Calculated properties

When ZnO (P4₂/mnm) is calculated with DFT-r2SCAN, the mass per unit volume is 5.45 g/cm^3, the decomposition energy ΔEd (compound minus competing phases) is 33 meV atom⁻¹ and the crystal binding energy relative to isolated atoms is 3.73 eV/atom. Experimentally, ZnO (P63mc) has a cohesive energy of 174 kcal/mol (four-coordinate structure). Experimentally, ZnO (hexagonal (6mm), P63mc) has a density of 5.68 g/cm³ (single crystal). We ran r2SCAN+U on NiBiAg₃O₆ (C2) and found that its mass per unit volume is 7.59 g/cm^3 and its decomposition energy ΔEd (compound minus competing phases) is 93 meV atom⁻¹. When RuMoSi (Pnma) is calculated with DFT-r2SCAN, the mass per unit volume is 8.94 g/cm^3, the decomposition energy ΔEd (compound minus competing phases) is 55 meV atom⁻¹, the crystal binding energy relative to isolated atoms is 5.93 eV/atom and the DOS(EF) is 0.50 per eV per atom. We ran r2SCAN+U on V₃Zn₂Pb₂AgO₁₂ (I4₁/acd) and found that its mass per unit volume is 6.40 g/cm^3 and its decomposition energy ΔEd (compound minus competing phases) is 3 meV atom⁻¹. We ran DFT-r2SCAN on Ac₂Po₃S₂ (Cmcm) and found that its mass per unit volume is 8.33 g/cm^3, its crystal binding energy relative to isolated atoms is 4.37 eV/atom and its DOS(EF) is 0.18 per eV per atom. When ZnCuRb₂SiAs₃ (Pm) is calculated with r2SCAN+rVV10, the mass per unit volume is 3.84 g/cm^3, the decomposition energy ΔEd (compound minus competing phases) is 133 meV atom⁻¹ and the crystal binding energy relative to isolated atoms is 2.99 eV/atom. We ran DFT-r2SCAN on W₂LuCsO₈ (P3̄m1) and found that its mass per unit volume is 5.29 g/cm^3, its decomposition energy ΔEd (compound minus competing phases) is 13 meV atom⁻¹ and its crystal binding energy relative to isolated atoms is 6.37 eV/atom. We ran r2SCAN+rVV10 on Rh₄TiSc₃AsTe₃ (P4̄2m) and found that its mass per unit volume is 7.48 g/cm^3, its decomposition energy ΔEd (compound minus competing phases) is 49 meV atom⁻¹ and its crystal binding energy relative to isolated atoms is 5.37 eV/atom.